an N dangling bond (backed by two Si and one Ga) with O in place of the N near the interface of Si3N4 on the polar faces of Al0.25Ga0.75N, 1.1 Å into the amorphous Si3N4 from interface 1, the metal face, (0001), of Al0.25Ga0.75N against Si3N4 by HSE06 (remark: one site in one model; not checked against measurements) → reaction energy for passivation exchanging atoms with gas-phase O$_2$ and N$_2$, Fermi level at mid-gap of Al$_{0.25}$Ga$_{0.75}$N, exothermic negative -3.92 eV
reaction CH$_3$C(C)NCCHN* → CH$_3$C(C)NC* + HCN* on Al/Co-terminated CoAl(110) precovered with 3.3 AlCl per nm², slab cell with a surface area of 0.91 nm² by r2SCAN+rVV10//rev-vdW-DF2 (remark: the same calculation in rev-vdW-DF2 missed its lab check on clean surfaces' barriers; the barrier may be too high, as the path starts above the reactants' lowest state; the energy of spin polarization is rev-vdW-DF2's; the slab's lower magnetic state isn't used) → transition-state energy relative to the adsorbed reactant 1.35 eV, E$_a$ of the reverse step, with the products adsorbed apart as the reference 2.40 eV, transition-state destabilization relative to the clean surface, both energies referenced to the gas (positive = less stable) -0.11 eV
Ru growth on Ru(0001) by thermal ALD with alternating pulses of Ru(DMPD)2 and HCHO, doses: 10 Pa for 2 s then 100 Pa for 10 s, with 5 s purges, dmpd: 2,4-dimethylpentadienyl by a mean-field microkinetic model on optB88-vdW//rev-vdW-DF2 (worse than guessing on published processes) (remark: this model missed its lab check; the model has no sink for the precursor's carbon, so any that stays limits growth; self-limited growth, with solid C favoured) → net growth per cycle (GPC) of Ru at 300 °C 0.21 atoms/nm², net growth per cycle (GPC) of Ru at 400 °C 0.26 atoms/nm²
the aqueous oxidation of the Si-Si bond of SiH2(SiH3)-SiH3 (a cluster model of silicon) by HO2⁻, 1 further explicit water, etchant at 1 mol/L, an alternative to the lowest path found, multistep oxidation by ωB97M-V/SMD//B3LYP-D4 (remark: this method missed its lab check; with so few waters the barrier may be far off) → free energy of activation ΔG$_{act}$ (25 °C, max. rise from reactants or any prior minimum) 46.3 kJ/mol
ferroelectric o-phase (Pca21) Hf$_{0.5}$Zr$_{0.5}$O$_2$ (001) layer between two grounded W (110) contacts, 8-cation-plane ordered-alloy film, bcc W electrodes strained to the film's in-plane lattice, abrupt monodomain model, P referenced to cubic fluorite, top electrode's interfacial plane replaced by Ru, polarization directed away from the top interface by TASK on r2SCAN+rVV10 geometries (remark: not checked against measurements) → change of the top interface's conduction-band barrier relative to the unmodified interface 0.40 eV
SiC (silicon carbide) (space group #216), substitutional Mg on the Si site at the C core of the Lomer edge dislocation, Burgers vector 1/2⟨110⟩, line along ⟨110⟩, glide plane (001), core structure: 5/7 ring, one defect per 12.3 Å of line by r2SCAN (remark: the crystal between the cell's cores is strongly sheared) → Mg nearest-neighbour distance at the dislocation core (q = -1) 2.22 Å, Löwdin charge on Mg at the dislocation core in charge state -1 1.52 e, Hirshfeld-projected atomic moment of magnesium at the dislocation core for defect charge -1 0.05 μ_B, distance from the dislocation core center to the most stable site, q = -1 3.0 Å, excess Voronoi volume of its most stable site in the clean dislocation core, for charge state -1 19.8 %
AlN (aluminum nitride), Zr–O complex (Zr$_\text{Al}$–O$_\text{N}$), charge +1, spin 1/2, about Cs symmetry, nucleus: Zr with 4 N at 2.04 to 2.69 Å and 1 O at 2.20 Å, part of the defect and with the most spin by DD-PBE0 on HSE06 geometries (remark: not checked against measurements) → ⁹¹Zr quadrupole coupling constant C$_Q$ 17.2 MHz
corundum (alumina), Si–Ga complex (Si$_\text{Al}$–Ga$_\text{Al}$), q = +1, point group C1 by RPBE at r2SCAN's lattice → interatomic distance d_Si–O from the defect Si, averaged over 3 adjacent O atoms 1.766 Å
α-cristobalite SiO$_2$(101) slab bearing 4.9 single silanols (≡Si-OH) per square nanometer of surface, band of the Si-O stretch of O bonded to Hf and Si (mixed with the rock of CH3 bonded to C; one mode per cell) at the reacting site after the step O-HfCl3* + iPrOH → O-HfCl2(OiPr)* + HCl (earlier: HfCl4 binds at O-H and loses Cl as HCl), 1.6 nm² per periodic cell by r2SCAN+rVV10 (remark: the product may have lower forms) → mean length of the bonds involved in the stretch 1.609 Å, Cartesian harmonic force constant k coupling the two atoms along their bond 25.5 eV/Å², proportion of the band due to the named motion 30 %
elementary step SiH$_3$Cl* → SiH$_3$* + Cl* on Mo$_3$Si(110) (Si termination) with PF$_3$ pre-adsorbed at 3.7 per nm², slab cell with a surface area of 1.35 nm² by harmonic transition-state theory on optB88-vdW//rev-vdW-DF2 (remark: the same calculation in rev-vdW-DF2 missed its lab check on clean surfaces' barriers; the layer rearranges into a higher form than its reference, and a lower one may exist) → 200 °C forward rate constant, log10(k/s⁻¹) 8.2, 300 °C forward rate constant, log10(k/s⁻¹) 8.9, 400 °C forward rate constant, log10(k/s⁻¹) 9.5, log10 of the reverse rate constant in s⁻¹ at 300 °C, per site at unit coverages 8.3, log10 of the reactive sticking coefficient at 300 °C, neglecting site blocking by the layer -1.4
amorphous In-Ga oxide (In:Ga = 1:5), In atom (bonded to 6 O; to 5 O without the defect; 3.28 Å from the defect) at an O vacancy holding one H (charge +1; as H on metal; the missing O was bonded to 1 In and 2 Ga; nearest metals Ga at 1.7 Å, In at 2.1 Å, Ga at 2.3 Å, Ga at 3.2 Å and Ga at 3.4 Å) by HSE06 on r2SCAN geometries (remark: such values missed their lab check, which had only other elements; a learned potential made the glass) → indium-115 quadrupolar coupling C_Q 158 MHz
the aqueous cleavage of the Si-O bond of Si(OSiH3)(OH)2-OSiH3 (a cluster model of SiO2) by acid hydrolysis with H3O⁺, 6 further explicit waters, etchant at 1 mol/L, associative path by PBE0-D3(BJ)/SMD//B3LYP-D4 (remark: this method missed its lab check; in ωB97M-V/SMD it lies below a neighboring minimum, so is no barrier from that side; probably too high, as the hydronium must stay beside the bond) → ΔG‡(TS1) vs. separated reactants (Si–O formation, 25 °C) 72.7 kJ/mol, relative Gibbs energy of TS3 (Si-O scission and H transfer, 25 °C, separated reactants = 0) 77.4 kJ/mol
amorphous In-Zn oxide (In:Zn = 1:1), Zn atom (bonded to 4 O; 3.25 Å from the defect) at interstitial H (charge +1; as a hydroxyl; nearest metals In at 2.6 Å, In at 2.7 Å, In at 2.8 Å, Zn at 3.0 Å and In at 3.1 Å) by r2SCAN (remark: not checked against measurements; a learned potential made the glass; without the cell's charged background, about 0.2 eV higher per unit of positive charge; with the core hole its sign may differ) → initial-state Zn 1s core-level shift (CLS) from the mean Zn binding energy in the defect-free film 0.19 eV, defect-induced initial-state shift in the Zn 1s binding energy of the same atom 0.04 eV
an O vacancy near the interface of amorphous La2O3 on amorphous SiO2, 1.5 Å into the amorphous La2O3 from interface 2, at a site bonded to 4 La by HSE06 (remark: one site in one model; a lower electronic state wasn't relaxed; a nearby site is lower; a lower state of another sort isn't counted; not converged with the cell's size; this method missed its lab check; includes rebonding) → vertical CTL (+1 → 0) referenced to the VBM of a-La$_2$O$_3$ 4.39 eV, Franck-Condon relaxation energy in charge state 0 after the vertical transition from +1 0.77 eV, vertical CTL (0 → +1) referenced to the VBM of a-La$_2$O$_3$ 2.82 eV, Franck-Condon relaxation energy in charge state +1 after the vertical transition from 0 0.81 eV, configuration coordinate displacement ΔQ for the +1/0 transition 5.3 amu^½ Å
ferroelectric o-phase (Pca21) Hf$_{0.5}$Zr$_{0.5}$O$_2$ (001) layer between two grounded Mo (110) contacts, 8 cation layers thick, ordered cation sublattice, bcc Mo matched to the film's in-plane cell, single-domain model with abrupt interfaces, polarization taken relative to cubic fluorite, polarization pointing upward, one added H between cation layers 5 and 6 from the bottom, 1 H per 79 Å², neutral supercell, layer indices from the interface at the tail of P by r2SCAN+rVV10 (remark: not checked against measurements) → out-of-plane polar cation–anion displacement δ$_z$ in cation plane 2 0.25 Å, out-of-plane polar cation–anion displacement δ$_z$ in cation plane 3 0.26 Å, out-of-plane polar cation–anion displacement δ$_z$ in cation plane 4 0.26 Å, out-of-plane polar cation–anion displacement δ$_z$ in cation plane 5 0.29 Å, out-of-plane polar cation–anion displacement δ$_z$ in cation plane 6 0.35 Å, out-of-plane polar cation–anion displacement δ$_z$ in cation plane 7 0.34 Å
Cl elimination from adsorbed RhCl3 to adsorbed RhCl2 on Si-terminated RhSi(011) (MnP-type, lattice axes b < a < c) carrying 20.2 Rh/nm², slab cell with a surface area of 1.58 nm² by rev-vdW-DF2 (remark: this method missed its lab check on clean surfaces' barriers; the saddle is mainly another motion than the bond's breaking) → transition-state level on the energy profile, with the gas-phase reactant as zero -6.02 eV